r2SCAN+SOC run on Ca3Ir2Ga (R-3c), Ge substituting for Ga, 1 in 4 finished: average DOS within approximately ±0.4 eV of the Fermi level = 0.512 states/eV per atom
PET-OMAD-S (machine-learned potential) run on Lu2C3N6 (R32) finished: VRH shear modulus G = 27.60 GPa, VRH Young's modulus = 74.54 GPa, C11 = 84.76 GPa, C12 = 52.62 GPa, C13 = 75.58 GPa, C33 = 300.2 GPa
r2SCAN+SOC run on Au4In (C2/m), neutral Kr interstitial, 30-atom cell, In-rich (remark: doubtful: it includes the strain energy of another functional's geometry) finished: energy of formation = 5.6 eV
r2SCAN+rVV10 run on half-Heusler BiNiZr finished: average DOS within approximately ±0.4 eV of the Fermi level = 0.671 states/eV per atom
GGA-PBEsol run on intermetallic TiMnPtAl(110) slab (F-43m), film thickness 6.3 Å finished: vacuum work function = 4.7 eV
r2SCAN+rVV10+SOC run on intermetallic RhPdBi4 (P4/mmm), Cd_Bi, substitution level 1/16 (remark: doubtful: it includes the strain energy of another functional's geometry) finished: substitution energy E_sub = 0.1 eV
r2SCAN+SOC run on intermetallic TaRh6Pt5 (Cmmm), V_Rh⁰ (next to 7 Pt, 4 Rh and 1 Ta), 36-atom simulation cell, with respect to the elemental phases (remark: doubtful: it includes the strain energy of another functional's geometry) finished: energy of formation = 1.7 eV
HISS run on silver selenate(001) slab (Fddd), film thickness 12.5 Å (remark: doubtful: it includes the strain energy of another functional's geometry) finished: E_surf = 0.3 J/m^2
HISS run on rock-salt neptunium nitride(001) slab, film thickness 9.6 Å (remark: doubtful: the cells may be in different spin or electronic states, so their differences needn't come from the stated change) finished: largest on-site spin moment = 3.146 μB
HISS run on Zr3Te (P4/mmm), (110) surface, 10.5 Å film finished: calculated VBM–CBM gap = 0.0 eV
r2SCAN+rVV10 run on sodium sulfite (P-3), V_Na⁰ (site 1 of 3), 36-atom simulation cell, with respect to the elemental phases finished: energy of formation = 4.0 eV
GGA-PBEsol run on VW (P4/nmm) finished: formation energy = -0.1 eV per atom